DFT results

Calculations on the gas-phase dissociation Bi(vinyl)2 → Bi(vinyl) + C2H3 with PBE0-D3(BJ)//ωB97X-D3(BJ) (remark: not checked against measurements) yield a bond cleavage energy at 0 K of 2.19 eV.
Calculations on the gas-phase dissociation AsHI → AsI + H with r2SCAN-D4//ωB97X-D3(BJ) (remark: not checked against measurements) yield a bond cleavage energy at 0 K of 2.72 eV.
Calculations on the reaction WSF₄(g) → WF₄(g) + S(g) with PBE0-D3(BJ)//ωB97X-D3(BJ) (remark: not checked against measurements) yield a bond cleavage energy at 0 K of 5.01 eV.
With PBE0-D3(BJ)//ωB97X-D3(BJ), we obtain for the reaction GeF₃Cl(g) → GeF₃(g) + Cl(g) (remark: not checked against measurements) a bond cleavage energy at 0 K of 3.93 eV.
With PBE0-D3(BJ)//ωB97X-D3(BJ), we obtain for vapor-phase CF₃NO splitting into neutral CF₃ and NO fragments (parent molecule: trifluoronitrosomethane) (remark: not checked against measurements) a bond cleavage energy at 0 K of 1.57 eV.
With B2GP-PLYP-D3(BJ)//ωB97X-D3(BJ), we obtain for vapor-phase InF₃(C₂H₄) splitting into neutral InF₃ and C₂H₄ fragments (remark: not checked against measurements) a bond cleavage energy at 0 K of 0.79 eV.
With B2GP-PLYP-D3(BJ)//ωB97X-D3(BJ), we obtain for the gas-phase dissociation PtCl(CO)2 → Pt(CO)2 + Cl (remark: not checked against measurements) a bond cleavage energy at 0 K of 1.92 eV.
With ωB97M-V//ωB97X-D3(BJ), we obtain for the gas-phase dissociation AsCl2(NEt2) → AsCl(NEt2) + Cl (remark: not checked against measurements) a bond cleavage energy at 0 K of 3.31 eV.
With r2SCAN-D4//ωB97X-D3(BJ), we obtain for the gas-phase dissociation MgH(OiPr) → MgH + OiPr (remark: not checked against measurements) a bond cleavage energy at 0 K of 3.95 eV.
With ωB97M-V//ωB97X-D3(BJ), we obtain for the gas-phase dissociation Hf(NMe2)2 → Hf(NMe2) + NMe2 (remark: not checked against measurements) a bond cleavage energy at 0 K of 3.89 eV.
Calculations on the reaction TaBr₅(g) → TaBr₄(g) + Br(g) with r2SCAN-D4//ωB97X-D3(BJ) (remark: not checked against measurements) yield a bond cleavage energy at 0 K of 3.00 eV.
Calculations on the reaction TiF(OH)₃(g) → Ti(OH)₃(g) + F(g) with ωB97M-V//ωB97X-D3(BJ) (remark: not checked against measurements) yield a bond cleavage energy at 0 K of 5.65 eV.
With r2SCAN-D4//ωB97X-D3(BJ), we obtain for the reaction MoOClI(g) → MoClI(g) + O(g) (remark: not checked against measurements) a bond cleavage energy at 0 K of 6.73 eV.
Calculations on the gas-phase dissociation GeCl3(Me-amd) → GeCl3 + Me-amd (Me-amd: N,N'-dimethylacetamidinato) with ωB97M-V//ωB97X-D3(BJ) (remark: not checked against measurements) yield a bond cleavage energy at 0 K of 3.30 eV.
With ωB97M-V//ωB97X-D3(BJ), we obtain for the gas-phase dissociation SiCl2(OMe2) → SiCl(OMe2) + Cl (remark: not checked against measurements) a bond cleavage energy at 0 K of 4.54 eV.
Calculations on vapor-phase Pd(OAc)₂ splitting into neutral Pd(OAc) and OAc fragments with ωB97M-V//ωB97X-D3(BJ) (remark: not checked against measurements) yield a bond cleavage energy at 0 K of 3.39 eV.